DFT results

ZrNbNO₃ [P2₁, No. 4]
functional: HSE06
theoretical energy band gap: 3.74 eV

Pb₄SeTe₃ [R3̄m, No. 166], +3% uniaxial deformation along [112̄0]
functional: HSE06
theoretical energy band gap: 0.99 eV

K₂CuSb [Cmcm, No. 63]
functional: HSE06
theoretical energy band gap: 1.81 eV

Mg2MnVO6 [P4/mmm]
functional: PBEsol
theoretical energy band gap: 0.00 eV

SnGeSeTe [R3m, No. 160]
functional: PBEsol
theoretical energy band gap: 0.40 eV

zirconium(IV) oxide [P4₂/nmc, No. 137]
functional: GW (G0W0@PBE)
theoretical energy band gap: 5.50 eV
measured: band gap = 5.8 eV (tetragonal)

Bi2Sb2Se3STe2 [Pm]
functional: HSE06@PBE
theoretical energy band gap: 0.92 eV

AlB₅N₆ [P3m1, No. 156], +2% axial strain along [11̄00] at fixed cross-section
functional: PBE+D3
theoretical energy band gap: 3.40 eV